DFT results

compound & space group & functional & elastic constant C$_{44}$ [GPa] & elastic constant C$_{55}$ [GPa] & elastic constant C$_{66}$ [GPa] & elastic constant C$_{15}$ [GPa] & elastic constant C$_{25}$ [GPa] & elastic constant C$_{35}$ [GPa] \\
\hline
S2 Tb1 & P2$_{1}$/c & r2SCAN & 65.6 & 39.8 & 43.3 & -0.1 & 3.8 & 8.0 \\